| Compound | System | Functional | Remark | Energy of the defect at the boundary minus that of the same defect in bulk CoSi2 [eV] |
|---|---|---|---|---|
| diffusion of the interstitial C along the coincidence interface of Si-terminated CoSi2(111) with bcc Ta(110) | matched at 5:8 surface cells, rotated by 24.7°, Ta strained by 0.5% and -1.5% | PBEsol | the same calculation in r2SCAN missed its lab check; an idealized interface; the defect probably lies lower away from the interface; the defect's lowest form includes an antisite, and might come apart; some host atoms leave their sites in the lowest form | -2.86 |